Computed values

- ordered In0.5Ga0.5Te (Pm, No. 6), V_Ga (q = 0) center (site 3 of 3), 24-atom cell, from the pure elements: DFT-PBEsol (remark: doubtful) E_f 0.1 eV
- BaSnF4, neutral Sn vacancy in a sheet, 24-atom cell, from the pure elements: PBE+D3 E_f 4.0 eV
- YSc5In2N8 (R3m, No. 160), V_In (q = 0) center (site 2 of 2), 48-atom cell, from the pure elements: DFT-r2SCAN E_f 5.6 eV
- AgAl (P-6m2, No. 187), Al_Ag (q = 0) center, 36-atom cell, Al-rich: DFT-PBEsol (remark: doubtful: it includes the strain energy of another functional's geometry) E_f 0.7 eV
- BiSb3Se3Te3 (Cm, No. 8), V_Te (q = 0) center (site 3 of 3), 30-atom cell, from the pure elements: PBE+D3(BJ) E_f 1.7 eV
- Cd2HgS2Se (P3m1, No. 156), Se_Hg (q = 0) center, under +1.6% of biaxial strain in the (0001) plane (on the ordered crystal's own axes), 24-atom cell, from the pure elements: DFT-PBE E_f 1.6 eV
- TaWS4 (P-6m2, No. 187), V_W (q = 0) center, 24-atom cell, from the pure elements: DFT (LDA) (remark: doubtful: it includes the strain energy of another functional's geometry) E_f 6.5 eV
- ordered Ge0.5Si2.5N4 (Pm, No. 6), Ge_Si (q = 0) center (site 2 of 5), 28-atom cell, from the pure elements: DFT-PBE E_f 2.3 eV
- WMoCuAl5 (P4/mmm, No. 123), Mo_Cu (q = 0) center, 32-atom cell, from the pure elements: DFT-PBE E_f 1.5 eV
- Ga3P2As (P-4m2), neutral P-on-As antisite, 24-atom cell, from the pure elements: DFT-r2SCAN (remark: doubtful: it includes the strain energy of another functional's geometry) E_f -0.2 eV
- Sc2In2AlN5 (Imm2, No. 44), Sc_In (q = 0) center (site 2 of 2), 30-atom cell, from the pure elements: DFT-PBEsol E_f -4.7 eV
- Sc2GaBi3 (P-6m2, No. 187), Ga_i (q = 0) center, 24-atom cell, from the pure elements: WC (remark: doubtful: it includes the strain energy of another functional's geometry) E_f 0.2 eV